NiZn4Cu2 (I4/mmm), on the lattice of NiAu4Cu2 by r2SCAN meta-GGA → ⟨dNN⟩ 2.647 Å, avg. NN distance at the Zn site (10 neighbors) 2.711 Å
AlInZr₄ (P6̄m2, hexagonal) by DFT (PBEsol) → B0 109 GPa
ZnMoBa₂N (P4/mmm, tetragonal) by HISS → magnetic moment 0.45 μB per atom
La2Cr4SiGe3C2 (I4mm) by r2SCAN meta-GGA (remark: doubtful: the cell and its end members may not have kept one structure) → formation energy referenced to the P4/mmm phases of LaCr₂Si₂C and LaCr₂Ge₂C -13.49 meV/atom